Simulation summary

r²SCAN+rVV10 predicts that tetrakis(dimethylamido)hafnium adsorbed on a full inhibitor layer of aniline (bound by aniline → C6H6N* + ½ H2; 3.9 per nm²), less one molecule per cell, on uncovered cubic TaN(100) in a distorted form (1.54 nm² cell) (remark: the ideal slab's distortion is peculiar to this cell) has a nearest-neighbour distance from the molecule's H to surface Ta of 2.67 Å, a z(Hf, precursor) − z(top heavy atom, undisturbed layer) of 1.0 Å and a q_Bader of the adsorbed molecule of -0.03 e.